YScCuS$_{2}$Te$_{2}$O$_{14}$ (P1) by hybrid DFT (HSE06) (remark: doubtful: it includes the strain energy of another functional's geometry) -> E$_{mix}$ (ref. Y$_{2}$CuS$_{2}$Te$_{2}$O$_{14}$ and Sc$_{2}$CuS$_{2}$Te$_{2}$O$_{14}$, both P-1) 25.87 meV atom⁻¹